Calculated properties

Calculations on orthorhombic CsPbBr3 (space group Pnma) with PET-OMat-S (machine-learned potential) yield an energy difference ΔE with respect to the Pm-3m phase of -19.78 meV per atom.